Formula & Space group & System & Theory & Result & experiment \\
\hline
Ga5Al3Se8 & P3m1 & +3.38% shear strain between [1-100] and [0001] & PET-OMAD-S+D3(BJ) (machine-learned potential) & ΔE vs. the undeformed cell 0.999 meV atom⁻¹; τ$_{shear}$ 0.399 GPa & - \\
TiSiO$_{4}$ & P2, #3 & +1.5% uniaxial strain along [001] & GGA-PBEsol & longest O–neighbour distance in the first coordination sphere 1.810 Å; average Poisson strain -0.104 % & - \\
Ni$_{3}$MnF$_{8}$ & P2/m, #10 & -2.4% biaxial strain in the (001) plane & GGA-PBEsol & max. atomic spin moment m$_{s}$ 4.392 μB; ΔE vs. the undeformed cell 4.963 meV atom⁻¹; average in-plane normal stress (+ tensile, − compressive) -2.608 GPa & - \\
2H-SiC & P63mc & -1.5% biaxial strain in the (10-10) plane & GW (G0W0@PBEsol) & computed E$_{g}$ (direct) 4.926 eV & unstrained SiC (3C, F-43m): smallest direct gap = 6.0 eV (298 K) \\